| formula | case | method | remark | transition level above valence band of amorphous InGa3Zn2O8 (+3/+1) [eV] |
|---|---|---|---|---|
| H-decorated O vacancy near the interface of amorphous HfO2 on amorphous InGa3Zn2O8 | distance from interface 1 into the amorphous HfO2: 5.8 Å | r2SCAN meta-GGA | one site in one model; one charge is only metastable; the passivant doesn't stay bonded at the defect; the same calculation in HSE06 missed its lab check | 2.50 |